Computed values

AlCu₂Ga₄InLa₂ [Pmm2, no. 25] by HISS+SOC -> V/N 20 Å3/atom
AlCu₃Ti [R-3m, no. 166], R-3m order with 57% unlike pairs by GGA-PBEsol -> density of states within about 0.4 eV of the Fermi energy 0.576 states/eV per atom, DOS spin polarization near E_F 7.24 %, largest local spin magnetic moment μ_spin 0.316 μ_B
Nb₂Rb₃S₁₁ [C2/c, no. 15], on the lattice of K3Nb2S11 by DSH -> calculated E_g 3.0 eV
Au₃Mn₅ [P4/mmm, no. 123] by DFT-LDA (remark: not the ground state) -> density of states within about 0.2 eV of the Fermi energy 1.001 states/eV per atom, DOS spin polarization near E_F 15.48 %, largest local spin magnetic moment μ_spin 3.533 μ_B
CaO₄Ru [I4₁/amd, no. 141], -3% biaxial strain in the (001) plane by r2SCAN meta-GGA -> harmonic mean of the directional hole effective masses 2.926 m₀, largest local spin magnetic moment μ_spin 1.069 μ_B, half-trace of the in-plane stress tensor (compression negative) -5.081 GPa
Hf2TaVSi4 [Pmm2] by r2SCAN meta-GGA -> density of states within about 0.2 eV of the Fermi energy 0.466 states/eV per atom
theta-aluminium oxide [C2/m, no. 12] by HSE06 hybrid DFT (remark: doubtful: the differences between the cells may be largely numerical noise or rounding) -> electron effective mass 0.38 m₀
SnGe2C [P3m1] by r2SCAN meta-GGA -> calculated E_g 0.0 eV
MnNa₂O₄Rb [I-4, no. 82] by r2SCAN meta-GGA (remark: doubtful) -> electron effective mass 2.60 m₀
Cu₄PdSr [P-6m2, no. 187], +0.75% biaxial strain in the (0001) plane by HSE06 hybrid DFT -> calculated E_g 0.0 eV
Cr₂N (dichromium nitride) [P4₂/mnm, no. 136] by RPA@r²SCAN -> formation energy -0.3 eV atom⁻¹; vs measured: Cr2N (P-31m): formation enthalpy -0.446 eV/atom
LaOScSe₂ [P4/nmm, no. 129], on the lattice of LaInOSe2 by MGGAC -> harmonic mean of the directional hole effective masses 0.709 m₀